Co16Ni2P9 (#8), middle pair | r²SCAN | lattice constant a: 8.792 Å | lattice constant b: 9.931 Å | lattice constant c: 6.637 Å | shortest distance between the two Ni atoms: 3.154 Å
CuInSn2 (#123) | r²SCAN | lattice constant a: 3.214 Å | lattice constant c: 8.819 Å